the aqueous cleavage of the Ga-N bond of Ga(OH)2(H2O)-NHGa(OH)2(H2O) (a cluster model of GaN) by HF2⁻, 3 further explicit waters, etchant at 1 mol/L, a path on which the metal first binds the new group by ωB97M-V/C-PCM//B3LYP-D4 (remark: this method missed its lab check; the metal has fewer neighbors than in many solids, so may react far more easily than its film; the metal may hold too few waters; ωB97M-V's barriers on metals are below measured ones; forms with a further bridge, which can be much lower, were left out) => ΔG‡(25 °C, largest rise from reactants or any earlier minimum) 58.0 kJ mol⁻¹, lg(k/s⁻¹) per bond from Eyring theory at 25 °C and c(etchant) = 1 mol/L 2.6